First-principles data

| Formula | System | Theory | Remark | Initial-state O 1s core-level binding energy shift relative to the O average in the defect-free film [eV] | Initial-state contribution to the O 1s binding energy shift, referenced to the same atom with no defect present [eV] |
|---|---|---|---|---|---|
| amorphous InGaZnO4 quenched at 3 K/ps | O atom (neighbours Ga at 1.80 Å (which has 4 O), Ga at 1.85 Å (4 O), In at 2.16 Å (6 O); 3.65 Å from the defect) at an O vacancy holding one H (charge +1; as H on metal; the missing O was bonded to 1 In, 1 Ga and 2 Zn; nearest metals Zn at 1.8 Å, In at 2.2 Å, Zn at 2.3 Å, Zn at 3.0 Å and Ga at 3.1 Å) | DFT (r2SCAN) | not checked against measurements; a learned potential made the glass; without the cell's charged background, about 0.2 eV higher per unit of positive charge; with the core hole its sign may differ | -0.24 | -0.46 |